DFT results

Compound	Symmetry	Theory	Result
Cl5CoKPb	C2/c	r2SCAN+U+rVV10	electrons per atom (filled shells, K 3p) 6.0; band centre from the valence band top (filled shells, K 3p) -12.06 eV; electrons per atom (filled shells, Pb 6s) 2.0; band centre from the valence band top (filled shells, Pb 6s) -5.91 eV; electrons per atom (filled shells, Pb 6p) 1.2; electrons per atom (filled shells, Co 3d) 7.2
K2SeTe2U	C2/m	r2SCAN+rVV10	electrons per atom (filled shells, K 3p) 6.0; band centre from the Fermi level (filled shells, K 3p) -14.15 eV; electrons per atom (filled shells, U 6d) 2.4; electrons per atom (filled shells, U 5f) 2.9; band centre from the Fermi level (filled shells, U 5f) -0.82 eV; electrons per atom (filled shells, Te 5s) 1.7
Mn13Al4Sb2Si2O28	C2/m	r2SCAN+U	electrons per atom (filled shells, Sb 5p) 1.1; band centre from the valence band top (filled shells, Sb 5p) -6.08 eV; electrons per atom (filled shells, Si 3p) 0.9; band centre from the valence band top (filled shells, Si 3p) -5.91 eV; electrons per atom (filled shells, O 2p) 5.2; band centre from the valence band top (filled shells, O 2p) -4.18 eV
INaO6Pd	P312	r2SCAN meta-GGA	electrons per atom (filled shells, Pd 4d) 7.9; band centre from the valence band top (filled shells, Pd 4d) -3.48 eV; electrons per atom (filled shells, I 5p) 1.5; band centre from the valence band top (filled shells, I 5p) -6.29 eV; electrons per atom (filled shells, O 2p) 4.9; band centre from the valence band top (filled shells, O 2p) -2.73 eV
C7H16ClN3SSn	P-1	r2SCAN+rVV10	electrons per atom (filled shells, Sn 5p) 1.4; band centre from the valence band top (filled shells, Sn 5p) -3.07 eV; electrons per atom (filled shells, C 2p) 3.0; band centre from the valence band top (filled shells, C 2p) -4.94 eV; electrons per atom (filled shells, S 3p) 4.3; band centre from the valence band top (filled shells, S 3p) -2.43 eV
C13H7CdNO5	P-1	r2SCAN+rVV10	electrons per atom (filled shells, N 2p) 3.2; band centre from the valence band top (filled shells, N 2p) -6.93 eV; electrons per atom (filled shells, H 1s) 0.7; band centre from the valence band top (filled shells, H 1s) -6.10 eV; electrons per atom (filled shells, Cd 4d) 10; band centre from the valence band top (filled shells, Cd 4d) -6.40 eV
BaPdIn2	Cmcm	r2SCAN meta-GGA	electrons per atom (filled shells, Ba 5p) 5.9; band centre from the Fermi level (filled shells, Ba 5p) -14.00 eV; electrons per atom (filled shells, Pd 4d) 9.4; band centre from the Fermi level (filled shells, Pd 4d) -3.08 eV; electrons per atom (filled shells, In 5s) 1.3; band centre from the Fermi level (filled shells, In 5s) -5.46 eV
LaPtCrO6	P-31c	r2SCAN meta-GGA	electrons per atom (filled shells, La 5d) 1.0; band centre from the valence band top (filled shells, La 5d) -3.84 eV; electrons per atom (filled shells, La 4f) 0.2; band centre from the valence band top (filled shells, La 4f) -2.57 eV; electrons per atom (filled shells, Pt 5d) 7.5; band centre from the valence band top (filled shells, Pt 5d) -4.12 eV
AsBi3Te3	P21/m	r2SCAN+rVV10	electrons per atom (filled shells, Bi 6s) 1.9; band centre from the valence band top (filled shells, Bi 6s) -10.81 eV; electrons per atom (filled shells, Bi 6p) 2.6; band centre from the valence band top (filled shells, Bi 6p) -3.56 eV; electrons per atom (filled shells, As 4s) 1.8; band centre from the valence band top (filled shells, As 4s) -10.46 eV
AlMo4V5	P4/mmm	r2SCAN meta-GGA	electrons per atom (filled shells, V 3d) 3.9; band centre from the Fermi level (filled shells, V 3d) -1.71 eV; electrons per atom (filled shells, Mo 4d) 5.4; band centre from the Fermi level (filled shells, Mo 4d) -2.22 eV; electrons per atom (filled shells, Al 3p) 2.5; band centre from the Fermi level (filled shells, Al 3p) -3.09 eV
BaCu4Te3	Cmcm	r2SCAN meta-GGA	electrons per atom (filled shells, Ba 5p) 6.0; band centre from the valence band top (filled shells, Ba 5p) -14.36 eV; electrons per atom (filled shells, Cu 3d) 9.8; band centre from the valence band top (filled shells, Cu 3d) -3.06 eV; electrons per atom (filled shells, Te 5s) 1.8; band centre from the valence band top (filled shells, Te 5s) -12.10 eV
C6H8O4	P-1	r2SCAN+rVV10	electrons per atom (filled shells, C 2p) 2.6; band centre from the valence band top (filled shells, C 2p) -4.39 eV; electrons per atom (filled shells, H 1s) 0.7; band centre from the valence band top (filled shells, H 1s) -4.74 eV; electrons per atom (filled shells, O 2p) 4.4; band centre from the valence band top (filled shells, O 2p) -3.01 eV
AcNPRu	P4/nmm	r2SCAN meta-GGA	electrons per atom (filled shells, P 3p) 2.8; band centre from the Fermi level (filled shells, P 3p) -5.64 eV; electrons per atom (filled shells, N 2p) 3.9; band centre from the Fermi level (filled shells, N 2p) -4.17 eV
C12H12FNO3	P-1	r2SCAN+rVV10	electrons per atom (filled shells, N 2p) 3.6; band centre from the valence band top (filled shells, N 2p) -6.72 eV; electrons per atom (filled shells, F 2p) 5.3; band centre from the valence band top (filled shells, F 2p) -6.38 eV
Au3Ba6In	P21/m	r2SCAN meta-GGA	electrons per atom (filled shells, Ba 5p) 6.0; band centre from the Fermi level (filled shells, Ba 5p) -14.49 eV; electrons per atom (filled shells, Au 5d) 9.9; band centre from the Fermi level (filled shells, Au 5d) -4.81 eV; electrons per atom (filled shells, In 5s) 1.7; band centre from the Fermi level (filled shells, In 5s) -4.93 eV
Na2O6PbTe	Pnn2	r2SCAN meta-GGA	electrons per atom (filled shells, Te 5p) 1.3; band centre from the valence band top (filled shells, Te 5p) -4.73 eV; electrons per atom (filled shells, O 2p) 5.0; band centre from the valence band top (filled shells, O 2p) -1.89 eV
Rb2CuCl3	Pnma	r2SCAN+rVV10	electrons per atom (filled shells, Rb 4p) 6.0; band centre from the valence band top (filled shells, Rb 4p) -10.79 eV; electrons per atom (filled shells, Cu 3d) 9.9; band centre from the valence band top (filled shells, Cu 3d) -0.56 eV; electrons per atom (filled shells, Cl 3p) 5.7; band centre from the valence band top (filled shells, Cl 3p) -3.64 eV
RbSc5Te8	C2/m	r2SCAN+rVV10	electrons per atom (filled shells, Te 5p) 4.7; band centre from the valence band top (filled shells, Te 5p) -2.41 eV
F6K2Zr	Cmcm	r2SCAN meta-GGA	electrons per atom (filled shells, K 3p) 6.0; band centre from the valence band top (filled shells, K 3p) -9.52 eV; electrons per atom (filled shells, Zr 4d) 1.5; band centre from the valence band top (filled shells, Zr 4d) -2.95 eV; electrons per atom (filled shells, F 2p) 5.6; band centre from the valence band top (filled shells, F 2p) -1.61 eV
MnH2CPO6	C2/m	r2SCAN+U	electrons per atom (filled shells, Mn 3d) 5.2; band centre from the valence band top (filled shells, Mn 3d) -1.79 eV; electrons per atom (filled shells, H 1s) 0.4; band centre from the valence band top (filled shells, H 1s) -8.92 eV; electrons per atom (filled shells, C 2p) 1.8; band centre from the valence band top (filled shells, C 2p) -7.05 eV
CoMnTa	Imma	r2SCAN meta-GGA	electrons per atom (filled shells, Ta 5d) 4.1; band centre from the Fermi level (filled shells, Ta 5d) -2.70 eV; electrons per atom (filled shells, Mn 3d) 5.8; band centre from the Fermi level (filled shells, Mn 3d) -2.59 eV; electrons per atom (filled shells, Co 3d) 7.8; band centre from the Fermi level (filled shells, Co 3d) -2.69 eV
Ag2CdSiSe4	I-42m	r2SCAN+rVV10	electrons per atom (filled shells, Ag 4d) 9.9; band centre from the valence band top (filled shells, Ag 4d) -3.35 eV; electrons per atom (filled shells, Cd 4d) 10; band centre from the valence band top (filled shells, Cd 4d) -8.63 eV; electrons per atom (filled shells, Si 3p) 2.2; electrons per atom (filled shells, Se 4p) 4.8
Al6FeGe2	P-62m	r2SCAN meta-GGA	electrons per atom (filled shells, Ge 4p) 3.1; band centre from the Fermi level (filled shells, Ge 4p) -3.75 eV
HfInPt6	P4/mmm	r2SCAN meta-GGA	electrons per atom (filled shells, In 5p) 2.1; band centre from the Fermi level (filled shells, In 5p) -4.75 eV